DFT results

| Formula | Space group | Case | Functional | Result | experiment |
|---|---|---|---|---|---|
| Li2MgBr3Cl | Amm2 | - | DFT (r2SCAN) | theoretical density 3.263 g/cm³; average nearest-neighbour interatomic distance 2.613 Å; lattice parameter along the a axis 3.816 Å; lattice parameter b 10.70 Å; c-axis length 7.812 Å; average nearest-neighbor distance around Br (CN = 4) 2.711 Å | - |
| BeHgZnTe₃ | Imm2, #44 | - | hybrid DFT (HSE06) | theoretical density 6.371 g/cm³; average nearest-neighbour interatomic distance 2.600 Å; lattice parameter along the a axis 4.284 Å; lattice parameter b 4.291 Å; c-axis length 18.65 Å; Te-site bond distance averaged over the first neighbor shell 2.623 Å | - |
| ZnInGaSe₂STe | P1, #1 | - | DFT (r2SCAN) | theoretical density 4.997 g/cm³; average nearest-neighbour interatomic distance 2.418 Å; lattice parameter along the a axis 5.803 Å; lattice parameter b 5.851 Å; c-axis length 6.793 Å; average nearest-neighbor distance around Se (CN = 3) 2.505 Å | - |
| Y₆Al₂N | Fm3̄m, #225 | - | DFT (r2SCAN) | theoretical density 4.510 g/cm³; average nearest-neighbour interatomic distance 2.583 Å; lattice parameter along the a axis 9.604 Å; avg. NN distance at the N site (6 neighbors) 2.350 Å | - |
| PbV2O6 | P-31m | - | DFT (r2SCAN) | theoretical density 5.913 g/cm³; average nearest-neighbour interatomic distance 1.938 Å; lattice parameter along the a axis 4.978 Å; c-axis length 5.300 Å; avg. NN distance at the V site (6 neighbors) 1.865 Å | PbV2O6 (Pnma): density = 5.88 g/cm³ |
| Sr₃S₂Se | P3̄m1, #164 | - | DFT (r2SCAN) | theoretical density 3.912 g/cm³; average nearest-neighbour interatomic distance 3.051 Å; lattice parameter along the a axis 4.330 Å; c-axis length 10.61 Å; avg. NN distance at the Sr site (6 neighbors) 3.063 Å | - |
| LaLuNb₂O₈ | Cm, #8 | - | DFT (r2SCAN) | theoretical density 6.503 g/cm³; average nearest-neighbour interatomic distance 1.993 Å; lattice parameter along the a axis 14.93 Å; lattice parameter b 3.890 Å; c-axis length 5.522 Å; β (conventional cell) 91.84 ° | - |
| C15 NbCr₂ | Fd3̄m, #227 | uniaxial [110] strain of -2.4% | DFT (r2SCAN) | theoretical density 7.963 g/cm³; average nearest-neighbour interatomic distance 2.552 Å; d_min(Cr–first shell) 2.386 Å; d_max from Cr to its first coordination shell 2.460 Å; mean strain normal to the load axis 0.909 % | unstrained NbCr2 (Fd-3m): density = 7.7 g/cm³ |
| Lu4CS3 | I4/mmm | - | DFT (r2SCAN) | theoretical density 9.103 g/cm³; average nearest-neighbour interatomic distance 2.530 Å; lattice parameter along the a axis 5.274 Å; c-axis length 10.60 Å; Lu-site bond distance averaged over the first neighbor shell 2.599 Å | - |
| Al5N2As3 | Cm | - | DFT (r2SCAN) | theoretical density 3.830 g/cm³; average nearest-neighbour interatomic distance 2.071 Å; lattice parameter along the a axis 12.20 Å; lattice parameter b 3.626 Å; c-axis length 8.887 Å; β (conventional cell) 121.2 ° | - |
| RbKSe | F-43m | - | DFT (r2SCAN) | theoretical density 2.760 g/cm³; average nearest-neighbour interatomic distance 3.413 Å; lattice parameter along the a axis 7.883 Å; avg. NN distance at the Se site (8 neighbors) 3.413 Å | - |
| Mo₆AlGe | Pm3̄, #200 | - | DFT (r2SCAN) | theoretical density 9.303 g/cm³; average nearest-neighbour interatomic distance 2.542 Å; lattice parameter along the a axis 4.940 Å; average nearest-neighbor distance around Ge (CN = 12) 2.761 Å; average nearest-neighbor distance around Al (CN = 12) 2.762 Å | - |
| Au₃VTe₄ | P4̄3m, #215 | - | DFT (r2SCAN) | theoretical density 7.853 g/cm³; average nearest-neighbour interatomic distance 2.660 Å; lattice parameter along the a axis 6.246 Å; avg. NN distance at the Au site (4 neighbors) 2.685 Å | - |
| BeHg₃Te₄ | P3m1, #156 | - | DFT (r2SCAN) | theoretical density 7.224 g/cm³; average nearest-neighbour interatomic distance 2.693 Å; lattice parameter along the a axis 4.467 Å; c-axis length 14.91 Å; avg. NN distance at the Hg site (4 neighbors) 2.812 Å | - |
| Ti₄Nb₄SeS₃ | I4mm, #107 | - | r²SCAN+D3(BJ) | theoretical density 6.025 g/cm³; average nearest-neighbour interatomic distance 2.539 Å; lattice parameter along the a axis 4.688 Å; c-axis length 18.52 Å; average nearest-neighbor distance around Se (CN = 5) 2.610 Å; average nearest-neighbor distance around S (CN = 5) 2.501 Å | - |
| Au₂CdGeSe₂Te₂ | C2, #5 | - | DFT (PBEsol) | theoretical density 7.602 g/cm³; average nearest-neighbour interatomic distance 2.533 Å; lattice parameter along the a axis 12.89 Å; lattice parameter b 6.071 Å; c-axis length 6.196 Å; β (conventional cell) 116.6 ° | - |